DFT-HSE06 run on Mg2SiGeAs4 [I-4] finished: calculated VBM–CBM gap = 1.85 eV
rMS-RPBEl run on tetragonal Cr2LaSi2C [P4/mmm, #123], +1% [001] uniaxial strain, lateral dimensions fixed finished: calculated VBM–CBM gap = 0.00 eV
PBEsol+DMFT run on cubic GaCo2Hf [Fm-3m, #225] finished: maximum dynamically screened moment of a d shell in the paramagnetic state = 0.397 Bohr magnetons, maximum short-time (τ = 0) d-shell moment = 1.434 Bohr magnetons, quasiparticle mass enhancement 1/Z = 1.792
DFT (LDA) run on monoclinic Au2AgPt3Ca3Sr3 [C2, #5] (remark: doubtful: it includes the strain energy of another functional's geometry) finished: formation enthalpy = -0.71 eV/atom
DFT-r2SCAN run on hexagonal ScKTe2 [P6_3/mmc, #194] finished: hole effective mass (harmonic mean over directions) = 0.352 m_e
DFT (LDA) run on HfTiZr2S6Se2 [Cm] finished: hole effective mass (harmonic mean over directions) = 0.252 m_e
DFT-r2SCAN run on monoclinic ZnHgCd2Te4 [Pm, #6] finished: hole effective mass (harmonic mean over directions) = 0.143 m_e, largest normal-mode wavenumber at the simulation cell's Brillouin-zone center = 160.9 1/cm, ΔH_mix relative to Cd3ZnTe4 (Amm2) and Hg3ZnTe4 (Amm2) = 1.172 meV/atom
DFT-PBEsol run on orthorhombic HgCd3SeTe3 [Amm2, #38] finished: formation enthalpy = -0.24 eV/atom
HSEsol run on orthorhombic TeO2 [Fdd2, #43] finished: calculated VBM–CBM gap = 4.36 eV; vs experiment: TeO2 (amorphous): optical gap 3.44 eV
DFT-PBEsol run on trigonal Sn2CuCo [P-3m1, #164] finished: density of states within about 0.4 eV of the Fermi energy = 0.645 states/eV per atom, largest normal-mode wavenumber at the simulation cell's Brillouin-zone center = 250.7 1/cm
DFT-r2SCAN run on orthorhombic CrNiCuS4 [I222, #23] (remark: doubtful: it includes the strain energy of another functional's geometry) finished: ΔH_mix relative to Cu2CrS4 (I-42m) and Ni2CrS4 (I-42m) = 7.208 meV/atom
DFT-PBEsol run on rhombohedral CaSrBr2 [R-3m, #166] (remark: without LO-TO splitting) finished: top zone-centre optical mode = 161 1/cm
MS2 run on hexagonal SnCuZr [P6_3mc, #186] finished: density of states within about 0.2 eV of the Fermi energy = 0.377 states/eV per atom
PET-OMAD-S (machine-learned potential) run on orthorhombic Hg4STe3 [Amm2, #38] finished: average volume per atom = 32.2 A^3/atom
r²SCAN+SOC run on InScAl6N8 [P3m1] finished: CBM effective mass = 0.53 m_e
GW (G0W0@PBE) run on tetragonal AlInN2 [P-4m2, #115], at p = 3 GPa finished: calculated min. direct gap = 2.204 eV; vs experiment: Al0.5In0.5N (alloy, wurtzite, P63mc): optical gap 2.56 eV (film, sputtered on sapphire, degenerate n-type 10^20-10^21 cm-3, Burstein-Moss shifted)
DFT-r2SCAN run on trigonal Ag2CaSrP2 [P-3m1, #164] finished: frequency of the lowest Γ-point optical mode (negative values denote imaginary frequencies) = 77.71 1/cm, κl,avg (300 K) = 3.049 W m-1 K-1, 300 K lattice thermal conductivity (LTC) transverse to the c axis = 3.471 W m-1 K-1, c-axis lattice thermal conductivity at 300 K = 2.204 W m-1 K-1, Tr(κL)/3 at 300 K with zero isotopic mass variance = 3.070 W m-1 K-1
DFT-r2SCAN run on monoclinic Ir2SbAsSe2 [P2_1, #4], -0.75% [001] uniaxial strain finished: E_strained − E_unstrained = 0.965 meV/atom, uniaxial stress (tension positive) = -2.195 GPa
WC run on cubic CuScMg2 [F-43m, #216], same cell size and shape as Mg2ScPd finished: calculated VBM–CBM gap = 0.00 eV
DFT-PBEsol run on rock salt ZrN [Fm-3m, #225], (111) biaxial strain, ε = +3% finished: resistivity ρ at 300 K = 12.9 uOhm cm; vs experiment: unstrained ZrN (rock-salt, Fm-3m): resistivity 13.6 μΩ cm (bulk, approximate)
DFT-HSE06 run on WMoAl10 [P312] finished: formation enthalpy = -0.23 eV/atom
SOGGA run on tetragonal GaInSb2 [P-4m2, #115], shear strain of +3.6% between the [110] and [001] directions finished: calculated VBM–CBM gap = 0.00 eV; vs experiment: unstrained Ga0.5In0.5Sb (alloy, F-43m): band gap 0.34 eV
rVV10 run on WVS3Se [P3m1], +1.5% biaxial strain in the (0001) plane, other dimensions held finished: frequency of the lowest Γ-point optical mode (negative values denote imaginary frequencies) = 25.89 1/cm
DFT-PBEsol run on tetragonal AgRu2Mg3 [P4/mmm, #123] finished: average volume per atom = 15.9 A^3/atom
PET-OMAD-S (machine-learned potential) run on monoclinic Hg2Mg2Se3S [Pm, #6] finished: GH = 13.31 GPa, Young's modulus (Voigt–Reuss–Hill average) = 36.61 GPa, largest normal-mode wavenumber at the simulation cell's Brillouin-zone center = 328.5 1/cm, ΔH_mix relative to MgHgSe2 (Pmn21) and MgHgS2 (Pmn21) = 15.31 meV/atom, Poisson's ratio from the Hill-averaged bulk and shear moduli = 0.375, polycrystalline longitudinal sound velocity = 3.442 km s⁻¹
DFT-HSE06 run on tetragonal Li2RbCsSe2 [P4mm, #99] finished: calculated VBM–CBM gap = 3.22 eV
PET-OMAD-S (machine-learned potential) run on tetragonal Ga2Ta3 [P4/mbm, #127] finished: average volume per atom = 16.2 A^3/atom
DFT-PBEsol run on monoclinic NaHF [C2/m, #12] finished: frequency of the lowest Γ-point optical mode (negative values denote imaginary frequencies) = 101.7 1/cm, mean electronic dielectric constant ε∞ = 1.803, directionally averaged long-wavelength refractive index = 1.343
mBEEF run on tetragonal PdCoP [P4/nmm, #129] (remark: doubtful: it includes the strain energy of another functional's geometry) finished: formation enthalpy = -0.55 eV/atom
PET-MAD-S 1.6 (machine-learned potential) run on β-V2Mg2O7, (010) biaxial strain, ε = -3% finished: E_strained − E_unstrained = 12.04 meV/atom, mean in-plane stress σ∥ (positive = tensile) = -5.329 GPa
DFT-PBEsol run on monoclinic BiSrBS4 [C2/m, #12], (100) biaxial strain, ε = -1.2% (remark: without LO-TO splitting) finished: top zone-centre optical mode = 904 1/cm
PET-MAD-S 1.6 (machine-learned potential) run on Al2BNP2 [Cm] finished: frequency of the lowest Γ-point optical mode (negative values denote imaginary frequencies) = 201.0 1/cm